{"compound": "manganese ruthenium rhodium silicide MnRuRhSi", "space_group": "No. 216", "method": "r2SCAN", "interband part of Im ε(ω) at a photon energy of 0.5 eV": 46, "interband part of Im ε(ω) at a photon energy of 0.75 eV": 25, "interband part of Im ε(ω) at a photon energy of 1 eV": 20, "interband part of Im ε(ω) at a photon energy of 1.25 eV": 24, "interband part of Im ε(ω) at a photon energy of 1.5 eV": 25, "interband part of Im ε(ω) at a photon energy of 2 eV": 21}
{"compound": "Heusler ThAu2In", "method": "r2SCAN", "interband part of Im ε(ω) at a photon energy of 3 eV": 11, "interband part of Im ε(ω) at a photon energy of 5 eV": 9.4}
{"compound": "Ta5Nb4Pt intermetallic", "space_group": "No. 123", "method": "r2SCAN", "interband part of Im ε(ω) at a photon energy of 0.5 eV": 121, "interband part of Im ε(ω) at a photon energy of 0.75 eV": 64, "interband part of Im ε(ω) at a photon energy of 1 eV": 42, "interband part of Im ε(ω) at a photon energy of 1.25 eV": 37, "interband part of Im ε(ω) at a photon energy of 1.5 eV": 23, "interband part of Im ε(ω) at a photon energy of 2 eV": 18}
{"compound": "Nb2NiSe6", "space_group": "C2/m", "method": "r2SCAN+rVV10", "interband part of Im ε(ω) at a photon energy of 0.5 eV": 14, "interband part of Im ε(ω) at a photon energy of 0.75 eV": 6.1, "interband part of Im ε(ω) at a photon energy of 1 eV": 5.1, "interband part of Im ε(ω) at a photon energy of 1.25 eV": 6.6, "interband part of Im ε(ω) at a photon energy of 1.5 eV": 6.9, "interband part of Im ε(ω) at a photon energy of 2 eV": 11}
{"compound": "VO2Te", "space_group": "No. 12", "method": "r2SCAN+U+rVV10", "interband part of Im ε(ω) at a photon energy of 3 eV": 2.8, "interband part of Im ε(ω) at a photon energy of 5 eV": 3.7}
{"compound": "palladium aluminum silicide PdAl4Si", "space_group": "No. 166", "method": "r2SCAN", "interband part of Im ε(ω) at a photon energy of 3 eV": 21, "interband part of Im ε(ω) at a photon energy of 5 eV": 6.1}
{"compound": "chromium aluminum boride CrAlB4", "space_group": "No. 71", "method": "r2SCAN", "interband part of Im ε(ω) at a photon energy of 3 eV": 12, "interband part of Im ε(ω) at a photon energy of 5 eV": 12}
{"compound": "MnCoNiSi", "space_group": "F-43m", "method": "r2SCAN", "interband part of Im ε(ω) at a photon energy of 3 eV": 9.0, "interband part of Im ε(ω) at a photon energy of 5 eV": 11}
{"compound": "Mg6Pd5Sn", "space_group": "Immm", "method": "r2SCAN", "interband part of Im ε(ω) at a photon energy of 0.5 eV": 96, "interband part of Im ε(ω) at a photon energy of 0.75 eV": 48, "interband part of Im ε(ω) at a photon energy of 1 eV": 25, "interband part of Im ε(ω) at a photon energy of 1.25 eV": 17, "interband part of Im ε(ω) at a photon energy of 1.5 eV": 12, "interband part of Im ε(ω) at a photon energy of 2 eV": 10}
{"compound": "PdAu2Al2 intermetallic", "space_group": "No. 36", "method": "r2SCAN", "interband part of Im ε(ω) at a photon energy of 0.5 eV": 90, "interband part of Im ε(ω) at a photon energy of 0.75 eV": 43, "interband part of Im ε(ω) at a photon energy of 1 eV": 28, "interband part of Im ε(ω) at a photon energy of 1.25 eV": 22, "interband part of Im ε(ω) at a photon energy of 1.5 eV": 19, "interband part of Im ε(ω) at a photon energy of 2 eV": 17}
{"compound": "ScPtZnIn intermetallic", "space_group": "No. 216", "method": "r2SCAN", "interband part of Im ε(ω) at a photon energy of 3 eV": 10, "interband part of Im ε(ω) at a photon energy of 5 eV": 8.7}
{"compound": "Zr4AuC2P", "space_group": "No. 187", "method": "r2SCAN", "interband part of Im ε(ω) at a photon energy of 3 eV": 15, "interband part of Im ε(ω) at a photon energy of 5 eV": 8.5}
{"compound": "Sc5Rh4Pt intermetallic", "space_group": "No. 123", "method": "r2SCAN", "interband part of Im ε(ω) at a photon energy of 0.5 eV": 83, "interband part of Im ε(ω) at a photon energy of 0.75 eV": 48, "interband part of Im ε(ω) at a photon energy of 1 eV": 32, "interband part of Im ε(ω) at a photon energy of 1.25 eV": 21, "interband part of Im ε(ω) at a photon energy of 1.5 eV": 16, "interband part of Im ε(ω) at a photon energy of 2 eV": 9.2}
{"compound": "strontium palladium silicide SrPd4Si4", "space_group": "No. 137", "method": "r2SCAN", "interband part of Im ε(ω) at a photon energy of 0.5 eV": 25, "interband part of Im ε(ω) at a photon energy of 0.75 eV": 37, "interband part of Im ε(ω) at a photon energy of 1 eV": 33, "interband part of Im ε(ω) at a photon energy of 1.25 eV": 31, "interband part of Im ε(ω) at a photon energy of 1.5 eV": 23, "interband part of Im ε(ω) at a photon energy of 2 eV": 21}
{"compound": "Ag2CuSbTe4", "space_group": "No. 121", "method": "r2SCAN+rVV10", "interband part of Im ε(ω) at a photon energy of 0.5 eV": 15, "interband part of Im ε(ω) at a photon energy of 0.75 eV": 13, "interband part of Im ε(ω) at a photon energy of 1 eV": 8.2, "interband part of Im ε(ω) at a photon energy of 1.25 eV": 7.3, "interband part of Im ε(ω) at a photon energy of 1.5 eV": 7.6, "interband part of Im ε(ω) at a photon energy of 2 eV": 6.0}
{"compound": "Y3Mg4Pd4 intermetallic", "space_group": "No. 71", "method": "r2SCAN", "interband part of Im ε(ω) at a photon energy of 3 eV": 6.8, "interband part of Im ε(ω) at a photon energy of 5 eV": 4.8}
{"compound": "FeAgZn2", "space_group": "R-3m", "method": "r2SCAN", "interband part of Im ε(ω) at a photon energy of 0.5 eV": 78, "interband part of Im ε(ω) at a photon energy of 0.75 eV": 76, "interband part of Im ε(ω) at a photon energy of 1 eV": 81, "interband part of Im ε(ω) at a photon energy of 1.25 eV": 47, "interband part of Im ε(ω) at a photon energy of 1.5 eV": 25, "interband part of Im ε(ω) at a photon energy of 2 eV": 18}
{"compound": "Ti2MnNiRh2Al2", "space_group": "No. 115", "method": "r2SCAN", "interband part of Im ε(ω) at a photon energy of 0.5 eV": 30, "interband part of Im ε(ω) at a photon energy of 0.75 eV": 28, "interband part of Im ε(ω) at a photon energy of 1 eV": 20, "interband part of Im ε(ω) at a photon energy of 1.25 eV": 19, "interband part of Im ε(ω) at a photon energy of 1.5 eV": 21, "interband part of Im ε(ω) at a photon energy of 2 eV": 24}
{"compound": "Sr2MgAg4In3 intermetallic", "space_group": "No. 115", "method": "r2SCAN", "interband part of Im ε(ω) at a photon energy of 3 eV": 5.3, "interband part of Im ε(ω) at a photon energy of 5 eV": 3.9}
{"compound": "cerium cobalt arsenide CeCo2As2", "space_group": "No. 139", "method": "r2SCAN", "interband part of Im ε(ω) at a photon energy of 3 eV": 10, "interband part of Im ε(ω) at a photon energy of 5 eV": 11}
{"compound": "strontium aluminum germanide Sr3Al2Ge2", "space_group": "No. 71", "method": "r2SCAN", "interband part of Im ε(ω) at a photon energy of 0.5 eV": 4.5, "interband part of Im ε(ω) at a photon energy of 0.75 eV": 5.0, "interband part of Im ε(ω) at a photon energy of 1 eV": 8.4, "interband part of Im ε(ω) at a photon energy of 1.25 eV": 9.2, "interband part of Im ε(ω) at a photon energy of 1.5 eV": 8.6, "interband part of Im ε(ω) at a photon energy of 2 eV": 14}
{"compound": "Ba2Cu5Zn12 intermetallic", "space_group": "No. 166", "method": "r2SCAN", "interband part of Im ε(ω) at a photon energy of 3 eV": 9.0, "interband part of Im ε(ω) at a photon energy of 5 eV": 4.8}
{"compound": "HfNiCuAl intermetallic", "space_group": "No. 164", "method": "r2SCAN", "interband part of Im ε(ω) at a photon energy of 0.5 eV": 27, "interband part of Im ε(ω) at a photon energy of 0.75 eV": 41, "interband part of Im ε(ω) at a photon energy of 1 eV": 28, "interband part of Im ε(ω) at a photon energy of 1.25 eV": 22, "interband part of Im ε(ω) at a photon energy of 1.5 eV": 15, "interband part of Im ε(ω) at a photon energy of 2 eV": 16}
{"compound": "Y2RuIrGa4", "space_group": "Amm2", "method": "r2SCAN", "interband part of Im ε(ω) at a photon energy of 0.5 eV": 62, "interband part of Im ε(ω) at a photon energy of 0.75 eV": 40, "interband part of Im ε(ω) at a photon energy of 1 eV": 33, "interband part of Im ε(ω) at a photon energy of 1.25 eV": 27, "interband part of Im ε(ω) at a photon energy of 1.5 eV": 16, "interband part of Im ε(ω) at a photon energy of 2 eV": 15}
{"compound": "Sr2CaPd8Pt intermetallic", "space_group": "No. 166", "method": "r2SCAN", "interband part of Im ε(ω) at a photon energy of 3 eV": 9.2, "interband part of Im ε(ω) at a photon energy of 5 eV": 4.9}
{"compound": "Y3Mg3PtGa2 intermetallic", "space_group": "No. 189", "method": "r2SCAN", "interband part of Im ε(ω) at a photon energy of 3 eV": 7.2, "interband part of Im ε(ω) at a photon energy of 5 eV": 8.1}
{"compound": "barium platinum indium oxide Ba2PtInO6", "space_group": "No. 225", "method": "r2SCAN", "interband part of Im ε(ω) at a photon energy of 3 eV": 2.0, "interband part of Im ε(ω) at a photon energy of 5 eV": 5.3}
{"compound": "hafnium gallium boride Hf6Ga2B", "space_group": "No. 189", "method": "r2SCAN", "interband part of Im ε(ω) at a photon energy of 0.5 eV": 41, "interband part of Im ε(ω) at a photon energy of 0.75 eV": 25, "interband part of Im ε(ω) at a photon energy of 1 eV": 18, "interband part of Im ε(ω) at a photon energy of 1.25 eV": 16, "interband part of Im ε(ω) at a photon energy of 1.5 eV": 22, "interband part of Im ε(ω) at a photon energy of 2 eV": 26}
{"compound": "Nb2MoRu intermetallic", "space_group": "No. 123", "method": "r2SCAN", "interband part of Im ε(ω) at a photon energy of 0.5 eV": 57, "interband part of Im ε(ω) at a photon energy of 0.75 eV": 44, "interband part of Im ε(ω) at a photon energy of 1 eV": 32, "interband part of Im ε(ω) at a photon energy of 1.25 eV": 33, "interband part of Im ε(ω) at a photon energy of 1.5 eV": 61, "interband part of Im ε(ω) at a photon energy of 2 eV": 40}
{"compound": "lanthanum palladium silicide La2Pd3Si", "space_group": "No. 25", "method": "r2SCAN", "interband part of Im ε(ω) at a photon energy of 0.5 eV": 52, "interband part of Im ε(ω) at a photon energy of 0.75 eV": 51, "interband part of Im ε(ω) at a photon energy of 1 eV": 28, "interband part of Im ε(ω) at a photon energy of 1.25 eV": 29, "interband part of Im ε(ω) at a photon energy of 1.5 eV": 24, "interband part of Im ε(ω) at a photon energy of 2 eV": 14}
{"compound": "HfNb5C6", "space_group": "C2/m", "method": "r2SCAN", "interband part of Im ε(ω) at a photon energy of 0.5 eV": 64, "interband part of Im ε(ω) at a photon energy of 0.75 eV": 24, "interband part of Im ε(ω) at a photon energy of 1 eV": 13, "interband part of Im ε(ω) at a photon energy of 1.25 eV": 11, "interband part of Im ε(ω) at a photon energy of 1.5 eV": 9.6, "interband part of Im ε(ω) at a photon energy of 2 eV": 8.8}
{"compound": "YPtIn", "space_group": "P-62m", "method": "r2SCAN", "interband part of Im ε(ω) at a photon energy of 0.5 eV": 34, "interband part of Im ε(ω) at a photon energy of 0.75 eV": 23, "interband part of Im ε(ω) at a photon energy of 1 eV": 22, "interband part of Im ε(ω) at a photon energy of 1.25 eV": 19, "interband part of Im ε(ω) at a photon energy of 1.5 eV": 18, "interband part of Im ε(ω) at a photon energy of 2 eV": 17}